DFT results

Task: estimate the PBEsol result for Si: the Si(001) surface with 3 N and 2 H added, structure 4a680c.
Answer: energy relative to the starting structure 0.07 eV